lead magnesium selenide (PbMg2Se3) in P21/m; DFT (PBEsol); mean distance from the Mg site to its 6 nearest neighbours: 2.772 Å
Mg2MoO5 in C2; HSE06 hybrid DFT; mean distance from the Mg site to its 6 nearest neighbours: 2.160 Å
MgTiP2O8 in C2/m; r2SCAN meta-GGA; mean distance from the Mg site to its 6 nearest neighbours: 2.135 Å
lead magnesium selenide (PbMg5Se6) in C2/m; DFT (PBEsol); mean distance from the Mg site to its 6 nearest neighbours: 2.764 Å
barium strontium magnesium oxide (BaSrMg4O6) in C2/m; DFT (PBEsol); mean distance from the Mg site to its 6 nearest neighbours: 2.206 Å
MgCd4S3Se2 in C2/m; r2SCAN meta-GGA; mean distance from the Mg site to its 6 nearest neighbours: 2.698 Å
Pb3MgTeSSe2 in C2/m; r2SCAN meta-GGA; mean distance from the Mg site to its 6 nearest neighbours: 2.885 Å
Mg3Sn2Se2Te3 in C2/m; DFT (PBEsol); mean distance from the Mg site to its 6 nearest neighbours: 2.901 Å
SrMg5Se6 in C2/m; HSE06 hybrid DFT; mean distance from the Mg site to its 6 nearest neighbours: 2.775 Å
Mg2Pb4I11Br in Pm; rVV10; mean distance from the Mg site to its 6 nearest neighbours: 2.978 Å
strontium magnesium lead telluride (SrMg2PbTe4) in P2/m; DFT (PBEsol); mean distance from the Mg site to its 6 nearest neighbours: 2.991 Å
SrMg2NiF8 in P2/m; DFT (PBEsol); mean distance from the Mg site to its 6 nearest neighbours: 2.034 Å
Mg3Sn3Se4Te2 in C2/m; r2SCAN meta-GGA; mean distance from the Mg site to its 6 nearest neighbours: 2.969 Å